r²SCAN+rVV10 predicts that a 2D slab of 3R-tungsten disulphide (2 layers) (remark: doubtful) has an electron affinity χ of 3.89 eV.
PBEsol gives the (100) surface of α-PbO2-type GeO2 [Pbcn] (8.7 Å film) an electron affinity χ of 6.65 eV.
PBE predicts that R8 germanium(11-20) (7.5 Å film, hydrogen-capped) has an electron affinity χ of 3.69 eV.
HSE06@PBE gives the (001) surface of RbLiF2 [C2/c] (3.9 Å film) an electron affinity χ of 0.86 eV.
HSEsol gives a 2D slab of BiSb3Te6 [Cm, no. 8] (2 layers) an electron affinity χ of 4.35 eV.
PBE gives the (010) face of Ta2O5 (tantalum(V) oxide) [Cmmm, no. 65] (19.7 Å film) an electron affinity χ of 4.66 eV. In the lab, Ta2O5 (phase not stated) shows an electron affinity of 3.3 eV.
PBEsol predicts that 6H-zinc(II) sulfide(10-10) [P63mc, no. 186] (10.9 Å film) has an electron affinity χ of 4.16 eV. Experimentally, ZnS (cubic, F-43m) has an electron affinity of 3.9 eV (298 K).
PBE gives a 2D slab of SnPb3S2Se2 (remark: doubtful) an electron affinity χ of 2.99 eV.
PBEsol gives the (100) surface of Sc2AlN3 [C2/m] (13.8 Å film) an electron affinity χ of 3.56 eV.
LDA predicts that a 2D slab of Mo4Se5STe2 (remark: doubtful) has an electron affinity χ of 3.88 eV.
HSE06 predicts that Na2LaLuS4(010) [C2/m, no. 12] (10.1 Å film) has an electron affinity χ of 2.29 eV.
HSE06@PBE gives the (11-20) surface of TlBiSeTe [R3m] (6.6 Å film) an electron affinity χ of 4.01 eV.